Compound; Case; Functional; Remark; Result
O2 on clean InAs(110); adsorbed as the whole molecule, 0.64 per square nanometre; r²SCAN+rVV10; "this method missed its lab check; a bond of the surface opens"; adsorption energy (negative if bound) -0.85 eV
H2(ads) on PhEt/Ru(10-15) (PhEt coverage 2.4 nm⁻²); 1.69 nm² cell, PhEt: ethylbenzene; r²SCAN+rVV10//rev-vdW-DF2; "the same calculation in rev-vdW-DF2 missed its lab check on clean surfaces; an adsorbed state may be short-lived; it may split as it lands"; adsorption energy E_ads (negative = bound) -0.07 eV
EtSH adsorbed on Ge(111), with one H on each top Ge atom; adsorbed as the whole molecule, 0.80 per square nanometre; RPBE-D3//r²SCAN+rVV10; not checked against measurements; adsorption energy (negative if bound) -0.27 eV
NH3/Rh(100); -; optB88-vdW//rev-vdW-DF2; the same calculation in rev-vdW-DF2 missed its lab check; adsorption energy E_ads (negative = bound) -1.16 eV
SiH2I2 adsorbed on the mixed cobalt/silicon-terminated (100) face of CoSi already covered with 8.5 chlorine atoms per square nanometer; 1.17 nm² of surface per periodic cell; rev-vdW-DF2; "this method missed its lab check on clean surfaces; the surface itself rearranges; it may split as it lands"; adsorption energy E_ads (negative = bound) -0.41 eV
TaCl5 adsorbed on the clean La2O3(0001) surface of the hexagonal phase; adsorbed as the whole molecule, 0.83 per square nanometre; rev-vdW-DF2//r²SCAN+rVV10; not checked against measurements; adsorption energy (negative if bound) -2.89 eV
Si3H8 adsorbed on Si-terminated MnP-type RhSi(011) (axes b < a < c) precovered with 7.6 Cl per nm²; 1.58 nm² cell; r²SCAN+rVV10//rev-vdW-DF2; "the same calculation in rev-vdW-DF2 missed its lab check on clean surfaces; an adsorbed state may be short-lived"; adsorption energy E_ads (negative = bound) -0.37 eV
SiH3CH3(ads) on CoSi2(111) with Si termination and a precoverage of 16.1 Si/nm²; 1.12 nm² of surface per periodic cell; optB88-vdW//rev-vdW-DF2; the same calculation in rev-vdW-DF2 missed its lab check on clean surfaces; "adsorption energy E_ads (negative = bound) -0.32 eV; change in E_ads with respect to the pristine surface (positive = less strongly bound) 0.03 eV"
Al/Cu-terminated θ-CuAl2(101) with adsorbed cyclo[CH2CH2CH2CH2CH2]; -; r²SCAN+rVV10//rev-vdW-DF2; the same calculation in rev-vdW-DF2 missed its lab check; "adsorption energy E_ads (negative = bound) -0.38 eV; formation energy ΔE_f with respect to gaseous CH4 and H2 3.54 eV"
SiH3Cl adsorbed on the I-precovered Si-terminated C54-TiSi2(111) surface (5.9 I/nm²); 1.36 nm² of surface per periodic cell; r²SCAN+rVV10//rev-vdW-DF2; "the same calculation in rev-vdW-DF2 missed its lab check on clean surfaces; the layer has a lower arrangement that the search missed"; adsorption energy E_ads (negative = bound) -0.28 eV
HCOOH adsorbed on Mo(321) already carrying 1.2 C6H6 adsorbates per square nanometre; 1.67 nm² of surface per periodic cell; RPBE//rev-vdW-DF2; the same calculation in rev-vdW-DF2 missed its lab check on clean surfaces; adsorption energy E_ads (negative = bound) -1.07 eV
Cl* on Al/Rh-terminated RhAl(110) bearing 5.9 Cl* per nm²; 1.01 nm² of surface per periodic cell; RPBE//rev-vdW-DF2; the same calculation in rev-vdW-DF2 missed its lab check on clean surfaces; "adsorption energy E_ads (negative = bound) -2.21 eV; change in E_ads with respect to the pristine surface (positive = less strongly bound) 0.79 eV"